{"formula": "tetragonal UCuPO (100)", "sg": "P4/nmm, No. 129", "case": "3.7 Å film", "xc": "rVV10", "net magnetic moment [μB/atom]": 0.5}